| Compound | Symmetry | System | Theory | Remark | Result | expt. |
|---|---|---|---|---|---|---|
| IrCu2Al3 | Cmmm, orthorhombic | +1.2% biaxial strain parallel to (001) | DFT (r2SCAN) | - | V/N 13.2 A^3/atom | - |
| Pb4ZnSnTe6 | P-3m1, trigonal | - | DFT-PBEsol | - | calculated direct band gap 0.437 eV | - |
| tungsten diselenide (WSe2) | - | 2D slab, strained -1% along both in-plane axes | DFT (r2SCAN) | - | energy relative to the unstrained structure 3.249 meV per atom; average in-plane stress σ_2D (+ tensile, − compressive) -1.635 N/m | - |
| Na2NiCl4 | I41/amd, tetragonal | spins antiparallel between neighbouring (001) planes | DFT-PBE | doubtful: it includes the strain energy of another functional's geometry | ΔE relative to the ferromagnetic (FM) start 4.37 meV per Ni atom | - |
| lithium hydroxide (LiOH) | P4/nmm, tetragonal | - | PBE+D3(BJ) | doubtful | unit-cell parameter c 4.063 angstrom | a = 3.55, c = 4.35 Å (tetragonal) |
| Rb2Ni2Nb4O13 | C2/m, monoclinic | - | PBE+U | - | largest local magnetic moment (spin contribution) 1.790 μ_B | - |
| Re2HgGa | P4/mmm | - | DFT-PBEsol | - | E_form 0.65 eV/atom | - |
| europium telluride (EuTe) | Fm-3m, cubic | uniaxially strained by +1% along [111] | DFT-PBE | - | average Fermi velocity 1.647 10⁵ m/s; largest local magnetic moment (spin contribution) 6.795 μ_B | unstrained EuTe (NaCl type, Fm-3m): ordered moment = 6.94 μB (for Eu, extrapolated to 0 K) |
| Bi3SbTe6 | R3m, rhombohedral | -0.8% biaxial strain parallel to (0001) | SevenNet-0+D3(BJ) (machine-learned potential) | - | energy relative to the unstrained structure 0.591 meV per atom; ⟨σ_∥⟩ (tension positive) -0.370 GPa | - |
| rutile MnF2 | P42/mnm | - | DFT-PBEsol | - | E_form -2.25 eV/atom | formation enthalpy = -803 kJ/mol (298 K) |
| Ba2ScTaO6 | P4/mmm, tetragonal | - | AM05 | - | Debye temperature (elastic) 525.0 K | - |
| In2GaYN4 | Pm, monoclinic | - | HSE06@PBE | - | calculated electronic band gap 1.65 eV | - |